Simulation summary

crystal	symmetry	case	theory	remark	result	measured
Au1 Bi1 K2	Cmcm, #63	neutral missing Bi atom (VBi), μ_Bi at the Bi-rich limit	r²SCAN	-	defect formation energy 2.56 eV	-
As1 In1 S1(100) slab	P2₁/m, #11	-	r²SCAN	on (100), next to As and In	barrier to splitting gaseous H2 in r2SCAN 1.585 eV; energy of H2's fragments side by side in r2SCAN 1.27 eV; transition-state energy for splitting H2 in r2SCAN 1.58 eV	-
Cs3 O4 Ta1	Pnma, #62	-	DD-RSH-CAM with spin-orbit coupling	-	calculated excess of the least direct gap over the band gap by DD-RSH-CAM 0.00 eV	-
Al2 C1 Te1	I4̄2d, #122	-	r²SCAN	-	net moment 0.00 μB/atom	-
Si1 Te1	Cmc2₁, #36	-	HSE06	-	calculated least direct gap 1.07 eV; calculated band gap with spin-orbit coupling 0.92 eV	Si1 Te1 (amorphous): optical gap = 1.24 eV (mobility edge to mobility edge transition, pump-probe reflectivity)
N35 Nb36 S1	P3̄m1, #164	spin-restricted	r²SCAN	-	density 8.26 g/cm³; cohesive energy 6.85 eV/atom; states at Fermi level 0.166 per eV per atom	-
Gd3YO6	R-3	-	HSE06, on the structure from r2SCAN	-	electronic permittivity 3.68	-
As1 La4 Te7	P4̄m2, #115	-	r2SCAN+rVV10	-	net moment 0.00 μB/atom	-
Al3 La4 O10	I4/mmm, #139	-	r2SCAN+rVV10	-	volume 11.6 Å³/atom	-
B20 CoGe	P213	(100) surface	r²SCAN	-	surface energy 1.12 J/m2	-
Y5ThN4	C2/m	-	r²SCAN	-	net moment 0.00 μB/atom	-
Al1 La3 Te6(111) slab	Cmc2₁, #36	-	r²SCAN	-	surface energy 0.45 J/m2	-